At the RPBE level, Si4 Th2 Zr3(110) [P4$_{1}$2$_{1}$2] (remark: on (110), next to Th and Zr) shows an activation barrier E$_{a}$ for N$_{2}$(ads) dissociation calculated with the RPBE functional of 0.83 eV and a RPBE transition-state energy for N$_{2}$ dissociation of -1.209 eV.
At the r2SCAN level, Hf1 Mg1 O3(0001) [R$\bar{3}$] shows a VBM depth below vacuum of 6.05 eV.
At the G0W0@r2SCAN (with r2SCAN's spin-orbit coupling added) level, Na1 Sb1 [P2$_{1}$/c] shows a computed smallest direct gap from G0W0 with spin-orbit coupling of 1.29 eV and a computed G₀W₀+SOC gap difference E$_{g}$(direct) − E$_{g}$(fundamental) of 0.18 eV.
According to r2SCAN, Sn1 Y1 Zr1 [P4/nmm] has a ρ$_{calc}$ of 6.29 g/cm^3, an energy above the lowest-energy combination of other phases of -12 meV per atom, an energy of cohesion of 5.07 eV atom⁻¹ and a DOS at E$_{F}$ of 0.62 per eV per atom.
According to RPBE, Cu3 Pd13 S7(01$\bar{1}$2) [R3m] has a surface formation energy of 0.75 J m-2.
According to PBEsol, Co3Al3Si4 [Im-3m] has an elastic shear modulus of 67 GPa and a Young modulus of 176 GPa.
According to the study of doping limits (r2SCAN, against HSE06's band edges), Cd1 Cu2 S4 Sn1 [I$\bar{4}$] has an n-type pinning energy below the CBM of 0.26 eV, a p-type doping limit relative to the valence band maximum of 0.25 eV and a doping limit (lesser of n-type and p-type) of 0.25 eV.
At the r2SCAN, without spin-orbit coupling, over all directions level, Al1 In1 O3 [P6$_{3}$/mmc] shows a CBM effective mass of 0.30 m_e.